Cu2O(111) [Pn-3m]/AlGaN2(010) [Pmc21] [wurtzite (10-10)]; r²SCAN+rVV10 with HSE06 band edges; valence offset (film less substrate): 1.28 eV; conduction offset (film less substrate): -1.15 eV
film of Bi2O2Se(101) [I4/mmm] on Ag2ZnSiS4(010) [Pc]; r²SCAN+rVV10; work of separation: 0.531 J/m²; shortest distance across: 1.94 Å; interface dipole: -1.54 eV
film of IrO2(101) [P42/mnm] on LaAlO3(0001) [R-3c], lattice match 4; r²SCAN+rVV10 (remark: this method failed a lab check: work of separation); work of separation: 1.71 J/m²
film of PbF2(111) [Fm-3m] on InSe(0001) [P63/mmc]; r²SCAN+rVV10; work of separation: 0.330 J/m²; shortest distance across: 3.38 Å; interface dipole: 0.182 eV
NbRh3(100) [Pm-3m] on a BaMoO4(001) [I41/a] substrate; r²SCAN+rVV10 with HSE06 band edges (remark: this method failed a lab check: a barrier's change between two metals on one substrate); electron barrier: 1.15 eV; hole barrier: 4.37 eV
P42/mnm CoGa3(111) on F-43m ZnTe(111)B, fit 3; r²SCAN+rVV10; shortest distance across: 2.40 Å; interface dipole: -0.408 eV
LiF(100) [Fm-3m]/CaO(100) [Fm-3m]; r²SCAN+rVV10 with HSE06 band edges; valence offset (film less substrate): -4.35 eV; conduction offset (film less substrate): 2.18 eV
GaS monolayer/TaN(100) interface; r²SCAN+rVV10 (remark: the sheet didn't stay whole); unrelaxed work of separation: 2.03 J/m²; spacing: 2.55 Å; work function of the contact: 3.10 eV; change of vacuum level on adding the sheet: 1.18 eV
AlSb(110) with an YAs overlayer; DFT-r2SCAN; interface energy: 0.758 J/m²
Cs(100) [Im-3m] on a MgO(100) [Fm-3m] substrate; r²SCAN+rVV10 with HSE06 band edges (remark: this method failed a lab check: a barrier's change between two metals on one substrate); electron barrier: 2.12 eV; hole barrier: 4.58 eV
NiCuAl3 (No. 10); DFT-r2SCAN; formation energy: -0.45 eV per atom
In0.4375Ga0.5625P0.3125Sb0.6875/InAs0.0625P0.9375 on GaSb(001); HSE06 + spin-orbit coupling; hole barrier from the first layer into the second: 0.635 eV; calculated second layer's gap: 0.901 eV
P63/mmc InSe(0001) on R-3m Bi2Se3(0001); r²SCAN+rVV10 with HSE06 band edges; valence offset (film less substrate): 0.112 eV; conduction offset (film less substrate): 1.01 eV
Ta2O5(110) [C2/c]/AlInP2(100) [P-4m2] [zincblende (110)]; r²SCAN+rVV10 with HSE06 band edges; valence offset (film less substrate): -3.45 eV; conduction offset (film less substrate): -0.950 eV
Ta(110) deposited on BaO-terminated BaZrO3(001) (cubic perovskite type); r²SCAN+rVV10; spacing: 2.44 Å
D023 HfAl3 (No. 139); revTPSS; density: 6.42 g/cm³; states at Fermi level: 0.29 per eV per atom; vs measured: density = 6.31 g/cm³ (X-ray)
In0.9375Ga0.0625As/In0.6875Al0.3125As0.375P0.625 on In0.75Al0.25As(001); HSE06 + spin-orbit coupling; electron barrier from the first layer into the second: 0.695 eV; hole barrier from the first layer into the second: 0.336 eV; calculated first layer's gap: 0.333 eV; calculated second layer's gap: 1.36 eV
junction between InGaAs (68.75% In) and In0.25Al0.75As0.875Sb0.125, (001) orientation, at the in-plane lattice constant of InP; HSE06 + spin-orbit coupling; electron barrier from the first layer into the second: 0.942 eV; hole barrier from the first layer into the second: 0.236 eV; calculated first layer's gap: 0.477 eV; calculated second layer's gap: 1.66 eV
Fm-3m Pt(111) on R-3c InF3(0001); r²SCAN+rVV10 (remark: this method failed a lab check: work of separation); work of separation: 0.555 J/m²
film of BiSe2(100) [C2/m] on Ca3WO6(10-1) [P21/c]; r²SCAN+rVV10; work of separation: 0.933 J/m²; shortest distance across: 2.13 Å; interface dipole: 0.584 eV
CsZr2N3 (P-3m1); DFT-r2SCAN; density: 6.32 g/cm³; energy above competing phases: -3 meV/atom; cohesive energy: 5.83 eV/atom
Au3Hf on amorphous HfO2; r²SCAN with HSE06 band edges (remark: a learned potential made the glass; doubtful); hole barrier: 4.01 eV
ScNi6In6 (No. 191); DFT-r2SCAN (remark: the crystal is unstable); energy given off on taking up solid Al: 1.55 eV per Al atom
film of Ni(100) [Fm-3m] on CaS(100) [Fm-3m]; r²SCAN+rVV10 (remark: this method failed a lab check: work of separation); work of separation: 1.36 J/m²
Ni3S2(10-11) [R32] on a BaSnO3(100) [Pm-3m] substrate; r²SCAN+rVV10 with HSE06 band edges (remark: this method failed a lab check: a barrier's change between two metals on one substrate); electron barrier: -0.142 eV; hole barrier: 2.73 eV
Na5Mg6Zn4Al5S20 (No. 82); DFT-r2SCAN; calculated band gap: 3.61 eV
Pm-3m ScF3(110) on P63/mmc InGaO3(11-20); r²SCAN+rVV10 with HSE06 band edges; valence offset (film less substrate): -2.70 eV; conduction offset (film less substrate): 2.79 eV
Ca2Sc2O5/GaN insulator-semiconductor interface; r²SCAN with hybrid band edges (remark: a learned potential made the glass; this method failed a lab check: barrier for electrons); electron barrier: 1.50 eV
P6/mmm TaB2(10-11) on R-3m CdCl2(0001); r²SCAN+rVV10 with HSE06 band edges (remark: this method failed a lab check: a barrier's change between two metals on one substrate); electron barrier: 0.258 eV; hole barrier: 4.60 eV
Re6ZnAl2 (No. 139); r²SCAN, for its lowest face; surface energy: 2.19 J/m²; work function: 4.03 eV
Be on InGaAs2(110); r²SCAN with HSE06 band edges (remark: this method failed a lab check: a barrier's change between two contacts on one III–V crystal; this method failed a lab check: a barrier's change between two nitrides or other such compounds on Si or Ge); electron barrier: -0.323 eV; hole barrier: 0.841 eV
VW4B3 (Cmcm); DFT-r2SCAN; density: 14.87 g/cm³; energy above competing phases: 46 meV/atom; cohesive energy: 7.31 eV/atom; states at Fermi level: 0.42 per eV per atom